Crystal	Space group	Theory	Remark	Result
rhombohedral ZnBi2TiO6	R3	r²SCAN+D3(BJ)-ATM	-	directional harmonic mean hole mass ⟨1/m_h*⟩⁻¹ 1.534 m0
hexagonal FrCdCl3	P6_3/mmc	rev-vdW-DF2	doubtful	directional harmonic mean hole mass ⟨1/m_h*⟩⁻¹ 1.454 m0
tetragonal BeInAlSe4	I-4	r²SCAN	-	directional harmonic mean hole mass ⟨1/m_h*⟩⁻¹ 0.427 m0
Bi2InTe4Cl	C2/m	GGA-PBEsol	doubtful	directional harmonic mean hole mass ⟨1/m_h*⟩⁻¹ 0.270 m0
hexagonal ZnPbSSe	P-6m2	GLLB-SC	-	directional harmonic mean hole mass ⟨1/m_h*⟩⁻¹ 0.240 m0
Ag4TiTe4	I-42m	r²SCAN+rVV10	-	directional harmonic mean hole mass ⟨1/m_h*⟩⁻¹ 0.744 m0
trigonal B3GaN4	P3m1	r²SCAN	-	directional harmonic mean hole mass ⟨1/m_h*⟩⁻¹ 0.895 m0
monoclinic Cu2CdSiSTe3	Cm	DFT-LDA	-	directional harmonic mean hole mass ⟨1/m_h*⟩⁻¹ 0.176 m0
orthorhombic Cs2Ag2HfSe4	C222	rev-vdW-DF2	doubtful	directional harmonic mean hole mass ⟨1/m_h*⟩⁻¹ 1.032 m0
VNIF3	P-1	r²SCAN+D3(BJ)	doubtful	directional harmonic mean hole mass ⟨1/m_h*⟩⁻¹ 2.907 m0
SbAlSe3	R3m	r²SCAN+D3(BJ)	-	directional harmonic mean hole mass ⟨1/m_h*⟩⁻¹ 0.452 m0
Ba5S4Se	C2/m	r²SCAN	-	directional harmonic mean hole mass ⟨1/m_h*⟩⁻¹ 0.628 m0
monoclinic Ca4Si2SeS7	Pm	GGA-PBEsol	-	directional harmonic mean hole mass ⟨1/m_h*⟩⁻¹ 1.035 m0; arithmetic mean of the Voigt and Reuss shear moduli 19.13 GPa; Young's modulus (Voigt–Reuss–Hill average) 49.56 GPa; highest phonon frequency at q = 0 for the cell used in the calculation 532.2 cm⁻¹; ΔE_mix vs. Ama2 Ca2SiS4 and Ama2 Ca2SiSe4 12.48 meV per atom; ν_VRH 0.295
orthorhombic MgSc2O4	Imma	HSE	doubtful	directional harmonic mean hole mass ⟨1/m_h*⟩⁻¹ 2.724 m0
tetragonal YSbO2F2	P-4m2	GGA-PBEsol	-	directional harmonic mean hole mass ⟨1/m_h*⟩⁻¹ 1.138 m0; median optical excitation energy 6.358 eV
MgBeZnTe3	P3m1	DFT-LDA	-	directional harmonic mean hole mass ⟨1/m_h*⟩⁻¹ 0.260 m0